PdVSe₄ in P3̄m1
functional: r²SCAN
calculated bandgap: 0.00 eV

Ba₆Hf₃TaMoReO₁₈ in Pm
functional: r²SCAN
bulk modulus: 172 GPa

MgBe₂H₆ in C2/c
functional: r²SCAN
formation enthalpy: -0.13 eV atom⁻¹

PbPtSe in P213
functional: r²SCAN
total magnetic moment per atom: 0.00 μ_B/atom